r2SCAN gives ScZrSnN (space group P-6m2) (on the lattice of ScTiSnN) an electron-phonon resistivity at 300 K of 18 micro-ohm cm. WC gives Rh2Sn3Pb (space group Fmm2) (remark: doubtful: it includes the strain energy of another functional's geometry) a ΔEf of -0.4 eV atom⁻¹.